{"formula": "ordered Ti₅Ge₁.₅Si₁.₅", "sg": "Amm2", "case": "Sb_Si center (site 2 of 2), sublattice concentration 1/6", "xc": "r2SCAN+SOC", "density of states within about 0.4 eV of the Fermi energy [states/eV per atom]": 0.685}
{"formula": "CoMo₂Rh", "sg": "P4/mmm", "case": "W_Mo center, sublattice concentration 1/16", "xc": "PBEsol", "density of states within about 0.4 eV of the Fermi energy [states/eV per atom]": 0.719}
{"formula": "ordered Hf₀.₅Ti₀.₅Al", "sg": "P4/mmm", "xc": "HSE06", "density of states within about 0.4 eV of the Fermi energy [states/eV per atom]": 0.554}
{"formula": "AuAg2Sn", "sg": "P4/mmm", "case": "Cd substituting for Sn, 1 in 8", "xc": "PBEsol", "density of states within about 0.4 eV of the Fermi energy [states/eV per atom]": 0.301}